* amorphous Al₂O₃ film surface with an areal OH density of 7.2/nm², reaction O-H* + MoCl5 → O-MoCl4* + HCl at a full inhibitor layer of FC6H4NH2 (bound by FC6H4NH2 + OH* → C6H5NF* + H2O; 3.6 per nm²), cell footprint 1.11 nm²: optB88-vdW//r²SCAN+rVV10 (remark: not checked against measurements; from a constrained structure, not a true saddle; one patch of a glass that a learned potential made; the adsorbed precursor is ionized, so this holds only at about one per cell; the slab has a lower form) activation energy from the adsorbed state 1.64 eV
* surface-hydroxylated (-111)-oriented monoclinic HfO₂ carrying 2.3 terminally bound and 2.3 bridged OH per nm², reaction O-H* + HfCl4 → O-HfCl3* + HCl at a full inhibitor layer of aniline (bound by aniline + OH* → C6H6N* + H2O; 4.6 per nm²), less one molecule per cell,, 1.31 nm² surface unit cell, gas-phase pressure of 10 Pa: transition-state theory on r²SCAN+rVV10 (remark: not checked against measurements; with estimated vibrations) log10 of the attempt frequency for reaction from the adsorbed state in s⁻¹ at 250 °C 13.1, base-10 logarithm of the unimolecular rate constant from the adsorbed state in s⁻¹ at 250 °C 4.4
* Mo(110), with half a layer of O in threefold hollows (2×1), reaction MoCl5 → MoCl4* + Cl* at a full inhibitor layer of butanethiol (bound by BuSH → C4H9S* + ½ H2; 5.0 per nm²), less one molecule per cell,, 1.82 nm² cell: r²SCAN+rVV10 (remark: an unconfirmed saddle; the reference layer relaxed to a lower form) Bader net atomic charge of the reacting O at the saddle point -1.06 e, Bader net atomic charge of the reacting Cl at the saddle point -0.61 e
* bare W(110), reaction [C2H3O2]* + Hf(MeCp)2Me2 → Me* + [C2H3O2]Hf(MeCp)2Me* (Hf(MeCp)2Me2 = dimethylbis(methylcyclopentadienyl)hafnium) at a full inhibitor layer of acetic acid (bound by AcOH → C2H3O2* + ½ H2; 7.4 per nm²), less one molecule per cell,, 1.48 nm² cell: r²SCAN+rVV10 (remark: not checked against measurements; from a constrained structure, not a true saddle; its electronic state is in doubt) activation energy from the adsorbed state 4.24 eV
* bare Ru(0001) slab, reaction C8H10N* + H2 → PhNMe2 + H* at a full inhibitor layer of N,N-dimethylaniline (bound by PhNMe2 → C8H10N* + ½ H2; 1.9 per nm²), 1.57 nm² surface unit cell, gas-phase pressure of 10 Pa: transition-state theory on r²SCAN+rVV10 (remark: this method missed its lab check on layers' densities and losses; a lower path may exist; the loss may only thin the layer; the saddle may be that of another motion) log10(net TOF / s⁻¹) at 150 °C, without competing reactions -13.0, log10(net TOF / s⁻¹) at 250 °C, without competing reactions -7.6, log10(net TOF / s⁻¹) at 350 °C, without competing reactions -4.8, log10(net TOF / s⁻¹) at 450 °C, without competing reactions -2.9
* pristine TiN(100), reaction MoO2Cl2 → MoO2Cl* + Cl* at a full inhibitor layer of butanoic acid (bound by nPrCOOH → C4H7O2* + ½ H2; 5.6 per nm²), cell footprint 1.78 nm²: rev-vdW-DF2//r²SCAN+rVV10 (remark: not checked against measurements; from a constrained structure, not a true saddle; its electronic state is in doubt; the adsorbed precursor is ionized, so this holds only at about one per cell) activation energy from the adsorbed state 3.37 eV
* bare Cu(111) slab, reaction Ru(EtCp)2 → C14H17Ru* + H* (by C-H scission; Ru(EtCp)2 = bis(ethylcyclopentadienyl)ruthenium) at a full inhibitor layer of isopropanol (bound by iPrOH → C3H7O* + ½ H2; 3.4 per nm²), less one molecule per cell,, cell footprint 1.48 nm²: r²SCAN+rVV10 (remark: the inhibitors move aside, over an unknown barrier) Bader net atomic charge of the reacting Cu at the saddle point 0.19 e, Bader net atomic charge of the reacting C at the saddle point -0.28 e, Bader net atomic charge of the reacting H at the saddle point -0.07 e
* NH₂/NH-terminated amorphous Si₃N₄ (4.3 NH₂/nm², 4.3 NH/nm²), tricarbonyl(trimethylenemethane)ruthenium adsorbed on a full inhibitor layer of phenol (bound by phenol → C6H5O* + H*; 1.7 per nm²), less one molecule per cell,, 1.16 nm² surface unit cell, gas-phase pressure of 10 Pa: transition-state theory on ωB97M-V//r²SCAN+rVV10 (remark: not checked against measurements; one patch of a glass that a learned potential made; the slab has a lower form; with estimated vibrations) log10 of the equilibrium fractional coverage of the molecular (non-dissociated) precursor state at 250 °C, ignoring its reactions -6.6
* alpha-cristobalite SiO₂(101) with 4.9 surface hydroxyls per nm² present as single silanols, reaction O-H* + MoCl5 → O-MoCl4* + HCl at a full inhibitor layer of (dimethylamino)trimethylsilane (bound by SiMe3(NMe2) + H* → SiC3H9* + C2H7N; 2.5 per nm²), less one molecule per cell,, cell footprint 1.63 nm²: optB88-vdW//r²SCAN+rVV10 (remark: not checked against measurements; an unconfirmed saddle) TS energy relative to separated reactants -0.35 eV, activation energy from the adsorbed state 0.63 eV, shift of the transition-state energy by the inhibitor, inhibited less uninhibited surface, each at its best site 0.68 eV
* disordered RuO2 layer on Ru(0001), with 3.8 OH per nm² (a model of ruthenium's native oxide), reaction O-H* + HfCp(OMe)3 → O-Hf(OMe)3* + CpH (HfCp(OMe)3 = (cyclopentadienyl)trimethoxohafnium), 1.57 nm² cell: r²SCAN+rVV10 (remark: this method missed its lab check on barriers; includes a change of the surface's moments; includes a rearrangement of the surface; one patch of a glass that a learned potential made) activation energy from the adsorbed state 1.55 eV
* silicon (100)-(2×1) surface in which every dimer carries one NH₂ group and one hydrogen atom (NH₂ always on the same side of the row), reaction Si-H* + MoCl5 → Si-Cl* + MoHCl4 at a full inhibitor layer of butanethiol (bound by BuSH + NH2* → C4H9S* + NH3; 3.4 per nm²), 1.18 nm² surface unit cell, gas-phase pressure of 10 Pa: transition-state theory on optB88-vdW//r²SCAN+rVV10 (remark: not checked against measurements; from a constrained structure, not a true saddle; the true top may be higher; with estimated vibrations) log10(net TOF / s⁻¹) at 250 °C, without competing reactions 0.2, log10(net TOF / s⁻¹) at 400 °C, without competing reactions -0.3, log10(net TOF / s⁻¹) at 550 °C, without competing reactions -0.6
* amorphous WO3 with 4.1 OH per nm² (a model of tungsten's native oxide), reaction C5H13O3Si* + H2O → C5H14O3Si + OH* at a full inhibitor layer of trimethoxy(propyl)silane (bound by Si(nPr)(OMe)3 + H* → SiC5H13O2* + CH4O; 2.0 per nm²), 1.46 nm² cell: r²SCAN+rVV10 (remark: this method missed its lab check on layers' densities and losses; a higher saddle may lie on the way; one patch of a glass that a learned potential made) activation energy from the adsorbed state 1.41 eV, TS energy relative to separated reactants 1.04 eV
* hydroxylated monoclinic ZrO2(-111), with 4.5 bridging OH per nm², carrying the product of O-H* + Ru(EtCp)(NC4H4) → O-Ru(EtCp)* + pyrrole, H2 adsorbed, cell footprint 1.33 nm²: rev-vdW-DF2//r²SCAN+rVV10 (remark: not checked against measurements; the precursor's own reaction is doubtful) molecular ΔE_ads (negative for binding) -0.17 eV
* amorphous MoO3 with 4.1 OH per nm² (a model of molybdenum's native oxide), carrying the product of Ru(PhEt)(Et-chd) → Ru(PhEt)* + Et-chd, reaction Ru(PhEt)* + H2 → Ru(H2)* + PhEt, cell footprint 1.46 nm²: r²SCAN+rVV10 (remark: not checked against measurements; a structure isn't fully relaxed; its electronic state is in doubt; one patch of a glass that a learned potential made; the precursor's own reaction is doubtful) ΔE, separated reactants → separated products 1.29 eV